## Cs3MoO3Br3 (R3)
AM05 results
electron effective mass: 3.33 m_e

## MgGeP2 (I-42d)
MGGAC results
electron effective mass: 0.36 m_e

## Ga4C3 (R-3m)
SOGGA results
remark: doubtful: the gap is so narrow that the bands may be inverted
electron effective mass: 0.21 m_e

## C3H12AlN (R3m), under 1 GPa pressure
MGGAC results
remark: doubtful
electron effective mass: 1.59 m_e